Compound & Symmetry & Theory & Formation enthalpy [eV atom⁻¹] \\
\hline
silver aluminum telluride & I$\bar{4}$2d & HSE06+D3 & -0.4 \\